Calculated properties

r2SCAN meta-GGA gives PtSnGe (Cmce) a formation energy of -0.28 eV/atom.
HSE06 hybrid DFT predicts that W2TeSe3 (P63/mmc) has a calculated Eg^dir of 1.57 eV and a calculated band gap with SOC of 1.30 eV.